DFT results

## Zr2N2ICl (R3m, rhombohedral)
r2SCAN+rVV10 results
density: 5.39 g/cm³
energy above competing phases: 14 meV/atom
cohesive energy: 5.97 eV/atom

## LiMnO2 (Pmmn)
r2SCAN+U results
density: 4.23 g/cm³
energy above competing phases: 10 meV/atom
measured: density 4.2 g/cm³ (orthorhombic)

## Na5Ca5Au2O4 (R-3m, rhombohedral)
r2SCAN results
density: 3.79 g/cm³
energy above competing phases: 104 meV/atom
cohesive energy: 3.79 eV/atom
states at Fermi level: 0.21 per eV per atom

## Tl3CuO2 (C2/c, monoclinic)
r2SCAN results
density: 8.97 g/cm³
energy above competing phases: 42 meV/atom
cohesive energy: 3.23 eV/atom